Simulation summary

formula & space group & case & functional & remark & result \\
\hline
orthorhombic-phase (100) HfO2 on top of a-SiO2 & - & Si atom (bonded to 5 O at 1.66 to 1.82 Å; bonded to the added O; 3.4 Å into the amorphous SiO2 from the interface) at interstitial O (charge -2; 4.1 Å into the amorphous SiO2 from the interface) in a stack & PBEsol ΔSCF on HSE06 geometries & atoms' shifts narrowly missed their lab check; one small model of the interface; atoms move off their sites; the frozen core made Si's shifts 12% too large in test molecules & Si 2p ΔBE, final-state part (with defect minus without, same atom) -0.23 eV \\
the gas-phase reaction LaEt3 + H2O → LaEt2(OH) + C2H6 & - & - & ωB97M(2)//PBE0-D3(BJ) & not checked against measurements & enthalpy change of the reaction at 298 K -194.0 kJ/mol \\
initially bare Cu(111), after adsorbing 4.6 S per nm² & - & reaction S(g) → S(surface), 0.66 nm² cell & r2SCAN+rVV10 & this method missed its lab check & mean energy change of the reaction on going from zero to this coverage -4.70 eV \\
wz-CoO(0001) with 5.7 bridging OH nm⁻², as a model of the native oxide on cobalt & - & inhibitor layer of 3-hexyne (bound by hexyne + H* → C6H11*), inhibitor coverage 0.7 nm⁻² (molecules), 1.40 nm² cell & r2SCAN+rVV10 & this layer may not form & projected vdW area of the molecules per unit surface area, overlaps counted once 0.27; diameter of the largest gap in the layer 8.0 Å; average layer height above the surface, taken at the molecules' uppermost atoms 3.1 Å \\
atomic I adsorbed on Sc/Si-terminated ScSi(010) (axes c < a < b) & - & - & optB88-vdW//rev-vdW-DF2 & the same calculation in rev-vdW-DF2 missed its lab check on binding energies; the program warned about an electronic state & G_ads (harmonic), 10 Pa, 200 °C -2.93 eV; G_ads (harmonic), 10 Pa, 300 °C -2.73 eV; G_ads (harmonic), 10 Pa, 400 °C -2.53 eV \\
otherwise clean Si(001)-2×1, with one As atom in the nearest like top site that isn't bonded to the site & - & reaction H* + H* → H2(g) (recombinative desorption) at the two atoms of one dimer (Si-H and Si-H), 2.36 nm² cell & r2SCAN+rVV10 & - & R(H-H) in the transition-state geometry, new bond 0.97 Å; R(Si-H) in the transition-state geometry, shorter of the two bonds broken 1.68 Å; TS bond length of the longer of the two Si–H bonds that are cleaved 2.08 Å; lower bound on ν‡ (imaginary mode, absolute value) 863 cm-1 \\
a-SiO2 slab with 4.1 surface OH per nm² & - & reaction O-H* + Mo(cht)(CO)3 → O-Mo(CO)3(cht·H)* (Mo(cht)(CO)3 = tricarbonyl(cycloheptatriene)molybdenum) at a full inhibitor layer of butylphosphonic acid (bound by BuPO3H2 + OH* → PC4H10O3* + H2O; 3.4 per nm²), A = 1.45 nm² per cell & HSE06-D3(BJ)//r2SCAN+rVV10 & not checked against measurements; one patch of a glass that a learned potential made; the slab has a lower form & reaction energy to the adsorbed products, relative to the separated reactants 1.34 eV \\
amorphous In-Ga-Zn-O (In:Ga:Zn = 1:3:2) & - & O atom (bonded to 1 In and 2 Ga; 3.30 Å from the defect) at an O vacancy holding one H (charge +1; as H on metal; the missing O was bonded to 2 Ga and 1 Zn; nearest metals Ga at 1.7 Å, Zn at 1.9 Å, Ga at 2.1 Å, Ga at 2.9 Å and In at 3.5 Å) & r2SCAN & not checked against measurements; a learned potential made the glass; without the cell's charged background, about 0.2 eV higher per unit of positive charge; with the core hole its sign may differ & ΔEB(O 1s, initial state) with respect to the pristine-film O average -0.26 eV; initial-state O 1s core-level shift (CLS) from the same atom's binding energy in the pristine structure -0.18 eV \\
fluorinated bixbyite In2O3(111), with 3.4 bridging F per nm² & - & surface O atom (bonded to 3 In; 0.6 Å below the surface's top heavy atom; one of 9 alike) & HSE06 ΔSCF on r2SCAN+rVV10 geometries & its lab check passed, but had no case like this & O 1s core ionization energy (vacuum-level reference, calibrated using one measured peak) 535.23 eV; O 1s CLS relative to the substrate component -0.14 eV \\
the gas-phase ion-pair formation e⁻ + Hf(EtCp) → Hf⁺ + EtCp⁻ + e⁻ & - & - & PBE0-D3(BJ)//ωB97X-D3(BJ) & not checked against measurements; an atom's spin-orbit lowering may be too small & Eth (thermochemical, 0 K) 9.19 eV \\
the gas-phase dissociation SiClBr2⁻ → SiBr2 + Cl⁻ & - & - & ωB97M-V//ωB97X-D3(BJ) & not checked against measurements & energy change on dissociation at 0 K 2.32 eV \\
Si–N bond cleavage by aqueous OH⁻ in the silicon nitride cluster model SiH(OH)2-NHSiH3 & - & explicit solvation by 3 further H2O, 1 mol dm⁻³ etchant, by an associative mechanism & ωB97M-V/SMD//B3LYP-D4 & this method missed its lab check; ωB97M-V's Si-N barriers are far below those from measured etch rates & gas-phase electronic component of the free-energy barrier at 25 °C 59.2 kJ/mol; continuum solvation contribution to the Gibbs energy of activation at 25 °C -13.4 kJ/mol; ΔZPE‡ at 25 °C -4.1 kJ/mol; ΔH‡_thermal (25 °C, excl. ZPE) -4.8 kJ/mol; entropy term (-TΔS) of the free energy barrier at 25 °C 11.1 kJ/mol \\
CoAl & Pm-3m & B trapped at a vacancy of Co & RPBE on rescaled r2SCAN geometries & not checked against measurements; run without spin, though r2SCAN would give the crystal moments & log₁₀ cv for 50% B trapping at 100 °C (cv in vacancies per host atom) -15.5; log₁₀ cv for 50% B trapping at 400 °C (cv in vacancies per host atom) -9.0; log₁₀ cv for 50% B trapping at 800 °C (cv in vacancies per host atom) -6.1 \\
amorphous In-Ga-Zn oxide (In:Ga:Zn = 3:2:1) & - & In atom (bonded to 5 O at 2.06 to 2.30 Å), defect-free, quenched sample 1 & LAK on r2SCAN geometries & such values missed their lab check, which had only other elements; a learned potential made the glass & ¹¹⁵In nuclear quadrupole coupling constant (C_Q) -152 MHz \\
monoclinic HfO2 & P21/c & complex of an O vacancy defect and an O vacancy defect, charge -1, spin 1/2, on the O site with 4 Hf at a mean 2.20 Å and the O site with 4 Hf at a mean 2.20 Å, about Ci symmetry, nucleus: Hf with 5 O at 2.05 to 2.25 Å, with the most spin, mean of 2 alike & HSE06 & hardly checked against measurements for such a metal; the orbital term is left out, and may be large; the isotropic part lacks core polarization & ¹⁷⁷Hf isotropic hyperfine parameter a_iso 14.0 MHz; dipolar ¹⁷⁷Hf hyperfine coupling constant T (A∥ = a_iso + 2T) -6.46 MHz \\
ZrO2, polar orthorhombic Pca21 structure, O sublattice 1.56% vacant with no charge compensation & - & (001) thin film biaxially strained by -2%, Zr32O63 simulation cell, single-domain state, x_1 along the long axis, x_3 along P measured from fluorite & r2SCAN+rVV10 & not checked against measurements & elastic stiffness coefficient c44 (Voigt notation) 91 GPa; elastic stiffness coefficient c55 (Voigt notation) 101 GPa; elastic stiffness coefficient c66 (Voigt notation) 146 GPa \\
Sc-doped rocksalt GaN with 45.8% of the cation sites substituted & - & stress-free, Ga26Sc22N48 SQS supercell, one configuration & r2SCAN+rVV10 & - & average Bader charge per Ga atom 1.68 e; average Bader charge per Sc atom 1.91 e; average Bader charge per N atom -1.79 e \\
clean TiN(100) vs. amorphous Si3N4 (4.3 NH2/nm², 4.3 NH/nm²) & - & initial uptake of bis(ethylcyclopentadienyl)ruthenium after the inhibitor bis(dimethylamino)dimethylsilane (100 Pa; a full layer wherever it stays), precursor partial pressure 10 Pa & transition-state theory on r2SCAN+rVV10 (no better than guessing on published processes) & this method missed its lab check on sticking probabilities; first steps on ideal surfaces, not a film's selectivity; one patch of a glass that a learned potential made; the slab has a lower form; this approach missed its lab check on selectivity; uptake on Si3N4 is rough; uptake on TiN(100) is rough & log10(rate on TiN(100) / rate on Si3N4) at 150 °C 9.7; log10(rate on TiN(100) / rate on Si3N4) at 250 °C 8.0 \\
Si(001)-(2×1) with no spectator adsorbates around the reaction site & - & reaction SH* → S* + H* (decomposition of an adsorbed fragment; the group's H moves to a surface Si atom that is two bonds from its site, and its S atom bonds to a surface Si atom that is two bonds from its site) at the two atoms of one dimer (Si-SH and Si-H), A = 2.36 nm² per surface cell & RPBE//r2SCAN+rVV10 & r2SCAN+rVV10 missed its lab check on barriers; a spin crossing wasn't calculated; its electronic state is in doubt & Ea,rev 0.79 eV \\
Σ75 (7-51)[11-2] symmetric tilt grain boundary in diamond-cubic C & - & - & r2SCAN & not checked against measurements & work of decohesion to relaxed, pristine free surfaces 8.44 J/m^2; work of separation of the perfect crystal along the grain boundary planes 11.52 J/m^2 \\
amorphous In-Ga-Zn-O (In:Ga:Zn = 3:1:2) & - & O atom (neighbours Zn at 1.91 Å (which has 4 O), Zn at 1.92 Å (4 O), In at 2.07 Å (5 O)), defect-free, melt-quenched sample 5 & r2SCAN & not checked against measurements; a learned potential made the glass & ΔEB(O 1s, initial state) with respect to the pristine-film O average -0.33 eV \\
gas-phase dissociative ionization e⁻ + ZrCl(NMe2) → ZrCl + NMe2⁺ + 2 e⁻ & - & - & PBE0-D3(BJ)//ωB97X-D3(BJ) & not checked against measurements; a ground state's spin is unsure; the ion is taken intact, though it has a lower isomer & Eth (thermochemical, 0 K) 12.59 eV \\
β-Si3N4 & - & C at the Si position, energetically preferred configuration in each charge state & HSE06 & not checked against measurements & Fermi level above EV at which the stable charge state changes between 0 and -2, for a hydrostatic volume change of -1.5% 4.386 eV; Fermi level above EV at which the stable charge state changes between 0 and -2, for a hydrostatic volume change of +1.5% 4.157 eV; ε(0/-2) − E_VBM at -2% biaxial (001) strain 4.425 eV; ε(0/-2) − E_VBM at +2% biaxial (001) strain 4.090 eV; (0/-2) charge transition level above the VBM at -1% strain under uniaxial stress along [100], most favorable defect orientation 4.280 eV; (0/-2) charge transition level above the VBM at +1% strain under uniaxial stress along [100], most favorable defect orientation 4.238 eV \\
reduced-density amorphous InGaZnO4 (ρ = 5.53 g cm⁻³) & - & In atom (bonded to 6 O at 2.07 to 2.49 Å), defect-free, melt-quenched sample 2 & r2SCAN with semicore states & such values missed their lab check, which had only other elements; a learned potential made the glass & ¹¹⁵In nuclear quadrupole coupling constant (C_Q) -212 MHz \\